DFT results

- Ru2Co3, (001) slab, about 13 Å thick ({110} on the underlying cubic axes), with Ir for the outermost Ru: v2-sregTM work function 4.91 eV
- rhombohedral Mn3Fe2Co2 (space group R-3m, rhombohedral), (11-20) surface, 4.8 Å film: DFT-HSE06 (remark: doubtful) theoretical band gap 0.00 eV
- trigonal ordered In0.5Ga0.5F3 (space group P-31c, trigonal): r2SCAN+D3(BJ) theoretical widest gap near the Fermi level 5.470 eV, theoretical gap between filled and empty levels 5.470 eV
- stannite-type Cu2ZnGeS4, Cd_Zn, 1 in 5: DFT-HSE06 theoretical widest gap near the Fermi level 1.685 eV, theoretical gap between filled and empty levels 1.685 eV [measured: undoped Cu2ZnGeS4 (stannite, I-42m): band gap = 2.25 eV (300 K, direct)]
- tetragonal ordered Sr0.25Ca0.75Pd (space group P4/mmm, tetragonal), Ca_i (q = 0), 32-atom cell, from the pure elements: DFT-r2SCAN formation energy 2.08 eV
- Y4CNS2 (space group P-3m1), neutral C vacancy, 32-atom cell: DFT-PBEsol density of states within about 0.4 eV of the Fermi level 0.353 states/eV per atom
- trigonal TaSn2 (space group P3_112, trigonal), O_i (q = 0), 27-atom cell, Ta-rich: r2SCAN+D3(BJ)-ATM (remark: doubtful: it includes the strain energy of another functional's geometry) formation energy -1.26 eV
- monoclinic Zr2Pt2Ga (space group C2/c, monoclinic), (010) surface, 11.2 Å film: DFT-r2SCAN density of states within about 0.2 eV of the Fermi level 0.746 states/eV per atom
- trigonal NbWCo4 (space group P-3m1, trigonal), W_Nb (q = 0), 36-atom cell, from the pure elements: DFT-PBEsol formation energy 0.46 eV
- tetragonal Fe2PtPdNi2 (space group P4/mmm, tetragonal), (101) surface, 5.1 Å film: DFT-HSE06 theoretical band gap 0.00 eV
- SrVO3 (space group P21/m), (010) surface, 7.9 Å film: DFT-PBEsol magnetic moment 0.20 μB/atom
- hexagonal Pt3In2 (space group P6_3/mmc, hexagonal), Pd_Pt, 1 in 24: DFT (LDA) (remark: doubtful) density of states within about 0.4 eV of the Fermi level 0.225 states/eV per atom